Computed values

| Compound | Theory | Remark | Thermodynamic threshold energy at 0 K [eV] |
|---|---|---|---|
| dissociative electron capture by gaseous SbOCl to give SbO + Cl⁻ | B2GP-PLYP-D3(BJ)//ωB97X-D3(BJ) | not checked against measurements | -0.17 |